DFT results

A (010)-cut slab of CuCoSi2 (about 12 Å thick (on the ordered crystal's own axes), with Li for the outermost Cu) was studied in DFT-LDA, where its E_vac − E_F equals 2.74 eV. Within GGA-PBE, the (110) AlCuCoMn surface (P4mm) (8.3 Å film) (remark: not the ground state) is found to have an E_vac − E_F of 4.58 eV. the (001) Fe6Mn surface (C2/m) (11.3 Å film) was studied in GGA-PBE (remark: doubtful), where its E_vac − E_F equals 4.18 eV. Within GGA-PBE, the (010) surface of Ta2W3 (Fmmm) (4.6 Å film) is found to have an E_vac − E_F of 4.66 eV.